Computed values

| Compound | Case | Method | Remark | Defect segregation energy with respect to bulk CoSi (negative = bound) [eV] |
|---|---|---|---|---|
| diffusion of the Si self-interstitial along the coincidence interface of B20 CoSi(001) with Ti(0001) | near-coincidence match 6:15, rotated through 0°, Ti layer strained in plane by 3.4% and -0.5% | RPBE | the same calculation in r2SCAN missed its lab check; an idealized interface; metastable, as the host can rebuild around the defect; not relaxed in its magnetic state; the defect's lowest form includes an antisite, and might come apart; the interface was relaxed in a higher electronic state | -5.23 |